DFT results

TiGeO4 (Cmmm)
functional: r²SCAN with independent particles and HSE06's gap
Abbe number: 23.2
spread of the onset of absorption between polarisations: 0.57 eV
electronic permittivity by independent particles: 4.81
limiting solar efficiency of a film 500 nm thick: 0.9 %
absorption coefficient at 589 nm: 0.00 per μm